Calculated properties

| Formula | Space group | System | Theory | Remark | Result |
|---|---|---|---|---|---|
| In$_{2}$GeSiO$_{7}$ | Cm | nitrogen substitutional on oxygen ($\mathrm{N_{O}}$) (site 3 of 5), 1/21 substitution | HSE06@PBE | doubtful | calculated largest spacing between adjacent energy levels near the Fermi level 2.438 eV |
| In5GaPSb4As | Cm | - | hybrid DFT (HSE06) | doubtful: it includes the strain energy of another functional's geometry | ΔH$_{mix}$ relative to In$_{5}$GaPSb$_{5}$ (Cm) and In$_{5}$GaPAs$_{5}$ (Cm) 5.976 meV per atom |
| HfTiO$_{4}$ | Pmc2$_{1}$ | neutral titanium-on-hafnium antisite ($\mathrm{Ti_{Hf}}$), vs. pure elements, 24 atoms/cell | PET-OMat-S (machine-learned potential) | - | ΔE$_{f}$ 1.18 eV |
| SnSi$_{7}$ | P$\bar{4}$m2 | - | DFT (PBE) | - | unit-cell parameter a 3.964 Å; lattice constant c 11.25 Å |
| SnGe$_{3}$Si$_{2}$N$_{8}$ | Pm | neutral germanium vacancy ($\mathrm{V_{Ge}}$) (site 3 of 3), vs. pure elements, 28 atoms/cell | r²SCAN+D3(BJ)-ATM | doubtful: it includes the strain energy of another functional's geometry | ΔE$_{f}$ 9.10 eV |
| Pd$_{3}$Ni$_{5}$ | Pm | cobalt substitutional on palladium ($\mathrm{Co_{Pd}}$) (next to 4 Ni and 8 Pd), dopant: Co, 8.33% | DFT (PBEsol) | - | unit-cell parameter a 4.459 Å; b-axis length 2.602 Å; lattice constant c 8.319 Å; ⟨d⟩ from the doped site to its 12 NNs 2.591 Å; change in average atomic volume -1.159 % |
| TaNbN2 | P-6m2 | - | PET-OMat-S (machine-learned potential) | - | volume 10.8 A^3/atom |
| YInGa$_{2}$O$_{6}$ | R3 | - | DFT (PBEsol) | - | volume 11.6 A^3/atom |
| K$_{4}$Na$_{4}$Si$_{3}$GeAs$_{8}$ | C2 | - | DFT (PBE) | - | E$_{f}$ -0.37 eV per atom |
| Na$_{2}$LiGaAs$_{2}$ | Cmce | - | PBE0@PBE | - | calculated direct gap E$_{g}$,dir 1.940 eV |
| SnGeTeSe | P1 | - | PET-OMat-S (machine-learned potential) | - | isotropic shear modulus μ (Hill approximation) 14.91 GPa; polycrystalline Young's modulus (Hill) 38.20 GPa; maximum phonon frequency at Γ (simulation cell) 164.4 cm-1; ΔH$_{mix}$ relative to SnGeTe$_{2}$ (Pm) and SnGeSe$_{2}$ (Pm) 10.78 meV per atom; polycrystalline Poisson's ratio ν (Hill average) 0.281; isotropic aggregate V$_{P}$ 2.944 km/s |
| 4H-SnS$_{2}$ | P6$_{3}$mc | chlorine substitutional on sulfur ($\mathrm{Cl_{S}}$) (site 2 of 2), 1/16 substitution | MACE-MPA-0+D3(BJ) (machine-learned potential) | - | ΔE$_{sub}$ -0.40 eV |
| magnesite (MgCO$_{3}$) | R$\bar{3}$c | cadmium substitutional on magnesium ($\mathrm{Cd_{Mg}}$), 1/8 substitution | DFT (r2SCAN) | - | unit-cell parameter a 4.677 Å; lattice constant c 15.09 Å; ⟨d⟩ from the doped site to its 6 NNs 2.265 Å; change in average atomic volume 3.259 % |
| BiSb3Se6 | Cm | sheet, 1 layer | rev-vdW-DF2 | - | E$_{f}$ -0.24 eV per atom |
| MoSeTe | P-3m1 | sheet, 1 layer | revTPSS | doubtful | conduction band minimum below the vacuum level 4.24 eV |
| CrCo$_{3}$Si$_{4}$ | R3 | neutral silicon vacancy ($\mathrm{V_{Si}}$) (next to 6 Co, 1 Cr and 6 Si), vs. pure elements, 32 atoms/cell | DFT (r2SCAN) | doubtful: it includes the strain energy of another functional's geometry | ΔE$_{f}$ 1.97 eV |
| RbLaRu$_{2}$O$_{6}$ | P4/mmm | neutral oxygen vacancy ($\mathrm{V_{O}}$) (site 3 of 3), supercell size: 30 atoms | DFT (r2SCAN) | doubtful | net spin magnetic moment per cell 5.852 Bohr magnetons; maximum spin magnetic moment on a single atom 1.809 Bohr magnetons |
| (10$\bar{1}$0)-oriented Sc$_{5}$AlN$_{6}$ surface | P31m | 5.4 Å thick layer | hybrid DFT (HSE06) | - | ionization potential 3.56 eV |
| orthorhombic CsPbBr3 | Pnma | - | PW91 | doubtful: it includes the strain energy of another functional's geometry | E$_{f}$ -1.43 eV per atom |
| (100)-oriented TiPdSi$_{2}$ surface | P2$_{1}$/m | 9.7 Å thick layer | DFT (PBE) | - | E$_{vac}$ − E$_{F}$ 4.51 eV |
| (010)-oriented ZrTiNiSi$_{3}$ surface | Amm2 | 5.6 Å thick layer | PET-OMat-S (machine-learned potential) | - | E$_{surf}$ 1.75 J/m² |
| ZnHgS$_{2}$ | P$\bar{4}$m2 | - | revPBE+D3 | - | calculated bandgap energy 0.65 eV |
| InAu$_{2}$Bi | P$\bar{6}$m2 | silver substitutional on indium ($\mathrm{Ag_{In}}$), dopant: Ag, 12.5% | DFT (r2SCAN) | - | unit-cell parameter a 4.429 Å; lattice constant c 5.640 Å; ⟨d⟩ from the doped site to its 6 NNs 2.918 Å; change in average atomic volume -0.688 % |
| (001)-oriented PdNiGe surface | P4/nmm | 6.2 Å thick layer | DFT (PBE) | doubtful: it includes the strain energy of another functional's geometry | E$_{surf}$ 0.99 J/m² |